{"compound": "Al2SiO5/GaN(0001) stack", "system": "N atom (bonded to 3 Ga at 1.93 to 1.95 Å and 1 Ge at 2.03 Å; bonded to the added Ge; 1.6 Å into the GaN from the interface at the Ga face (0001) of GaN) at a Ga dangling bond (backed by three N) with Ge in place of the Ga (charge 0; 0.6 Å into the GaN from the interface at the Ga face (0001) of GaN) in a stack", "method": "PBEsol ΔSCF on HSE06 geometries", "remark": "atoms' shifts narrowly missed their lab check; one small model of the interface", "N 1s BE shift vs. the same atom without the defect [eV]": 0.00, "initial-state N 1s binding energy shift relative to the same atom in the defect-free structure [eV]": 0.15, "final-state (screening) contribution to the N 1s binding energy shift relative to the same atom in the defect-free structure [eV]": -0.15}
{"compound": "the aqueous cleavage of the Ti-O bond of Ti(OH)3-OTi(OH)3 (a cluster model of TiO2) by H2O2 (keeping its O-O bond)", "system": "3 further explicit waters, etchant at 1 mol/L, a path on which the metal first binds the new group", "method": "ωB97M-V/C-PCM//B3LYP-D4", "remark": "this method missed its lab check; includes the metal's uptake of water; the metal may hold too few waters; forms with a further bridge, which can be much lower, were left out", "G_rel of the 4th TS (Ti–O bond-breaking step, 25 °C, separated reactants as reference) [kJ/mol]": 7.7}
{"compound": "non-crystalline In–Ga–Zn oxide with [In]:[Ga]:[Zn] = 1:4:1", "system": "Zn atom (bonded to 4 O; 2.46 Å from the defect) at an O vacancy (charge +2; the missing O was bonded to 2 Ga and 1 Zn; nearest metals Ga at 2.2 Å, Zn at 2.5 Å, Ga at 2.9 Å, Ga at 3.0 Å and Ga at 3.2 Å)", "method": "r2SCAN meta-GGA", "remark": "such values missed their lab check; a learned potential made the glass; includes a lasting rearrangement of the glass", "⁶⁷Zn quadrupolar coupling constant C_Q [MHz]": 25.3, "asymmetry ηQ of the quadrupole coupling tensor": 0.69}
{"compound": "pristine GaN(10-10)", "system": "C atom (in C2H5; bonded to 3 H and C; 2.7 Å above the adsorbate-free surface's top heavy atom) of reacted AlEt3 (split into C2H5Al (on Ga and N) and 2 × C2H5 (on Ga)), adsorbate coverage of 1.01 per nm²", "method": "PBEsol ΔSCF on r²SCAN+rVV10 geometries", "remark": "its lab check passed, but had no case like this; other products may be lower", "C 1s BE (vs. E_vac of the adsorbate-free surface, one-point calibration to experiment) [eV]": 289.29}